bare Ru(0001) vs. a-SiO<sub>2</sub> (4.1 OH/nm²), initial uptake of bis(acetylacetonato)dicarbonylruthenium with no inhibitor, under 10 Pa of precursor | transition-state theory on r²SCAN+rVV10 (no better than guessing on published processes) (remark: this method missed its lab check on sticking probabilities; first steps on ideal surfaces, not a film's selectivity; one patch of a glass that a learned potential made; the slab has a lower form; this approach missed its lab check on selectivity; uptake on Ru(0001) may be too high; uptake on SiO2 is rough) | log10 of the uptake rate ratio of Ru(0001) to SiO<sub>2</sub> at 250 °C 11.9 | log10 of the uptake rate ratio of Ru(0001) to SiO<sub>2</sub> at 350 °C 10.4